{"compound": "Ba2Cu2VF12", "space_group": "P-1", "method": "derived from the RPA on the spins' coupling (on r2SCAN+U's orbitals)", "remark": "too small to rank the orders", "E_FM − E_AFM for the lowest antiparallel configuration (RPA) [meV per magnetic atom]": 4}
{"compound": "triclinic Ti2O(PO4)2·2H2O", "space_group": "P-1", "method": "r2SCAN+rVV10", "net magnetization [μ_B/atom]": 0.00}
{"compound": "Ag2CdSnTe3S", "space_group": "Cm", "system": "(11-1) surface", "method": "r2SCAN", "surface energy per unit area [J/m^2]": 0.32}
{"compound": "cubic Mg3HgTe4 (magnesium mercury telluride)", "space_group": "P-43m", "method": "HSE06", "calculated smallest valence-to-conduction band separation at the same k-point [eV]": 1.99, "calculated electronic band gap E_g with SOC included [eV]": 1.70}
{"compound": "defect chalcopyrite MnGa2Se4", "method": "r2SCAN+DMFT at 600 K", "share of the density of states projected onto magnetic ions at the poorer gap edge in dynamical mean-field theory (0 if there is no gap or a wide band sets it) [%]": 0.00}
{"compound": "hexagonal YCo2H6 (yttrium cobalt hydride)", "space_group": "P6/mmm", "method": "r2SCAN", "heat of formation [eV per atom]": -0.31}
{"compound": "rhombohedral ScAlCO", "space_group": "R-3m", "method": "r2SCAN", "net magnetization [μ_B/atom]": 0.00}
{"compound": "Sr2Fe2Ge2N", "space_group": "C2/m", "method": "r2SCAN", "largest atom-resolved magnetic moment [Bohr magnetons]": 2.49, "saturation magnetization [T]": 0.00, "abs(P(E_F)) [%]": 0.00, "magnetic energy difference ΔE = E_other − E_FM (lowest-energy other order) [meV per magnetic atom]": -313}
{"compound": "V3Co3Ga2", "space_group": "Pn-3m", "method": "PBEsol", "heat of formation [eV per atom]": -0.30}
{"compound": "Gd2Ni2Al", "space_group": "Immm", "method": "r2SCAN", "heat of formation [eV per atom]": -0.47}
{"compound": "orthorhombic intermetallic Mg4Pt2Ag", "space_group": "Immm", "system": "spin polarization neglected", "method": "r2SCAN", "density ρ [g cm⁻³]": 8.43, "cohesion energy [eV per atom]": 3.61, "DOS(E_F) [per eV per atom]": 0.283}
{"compound": "cubic intermetallic V3Fe", "space_group": "Fm-3m", "method": "r2SCAN", "net magnetization [μ_B/atom]": 0.17}
{"compound": "orthorhombic YCrWO6 (yttrium chromium tungsten oxide)", "space_group": "Pna21", "method": "r2SCAN", "bulk modulus B_0 [GPa]": 181}
{"compound": "monoclinic NaV4O8 (sodium vanadium oxide)", "space_group": "Cm", "method": "r2SCAN+DMFT at 600 K", "share of the density of states projected onto magnetic ions at the poorer gap edge in dynamical mean-field theory (0 if there is no gap or a wide band sets it) [%]": 57}
{"compound": "monoclinic Ge2Te3", "space_group": "C2/m", "method": "G0W0 from r2SCAN (with r2SCAN's spin-orbit coupling added)", "calculated direct QP gap (G₀W₀+SOC) [eV]": 1.58, "lowest direct bandgap relative to the fundamental bandgap (one-shot GW with spin-orbit interaction) [eV]": 0.19}
{"compound": "Pt3Se4", "space_group": "R-3m", "method": "rev-vdW-DF2", "average volume per atom [Å^3/atom]": 20.1}